SiC (polytype 3C, space group F-43m, dopant V, Si-site dopant occupancy 6.25%, concentration 3.0×10²¹ cm⁻³), ordered doping, neutral -42m-symmetry centers, lattice parameters constrained to undoped r2SCAN values, excluding spin-orbit coupling / r2SCAN (remark: not checked against measurements; another form is close in energy, and other methods may prefer it) / vanadium character of the conduction band edge 13 % / minority-spin CBM minus majority-spin CBM 0.035 eV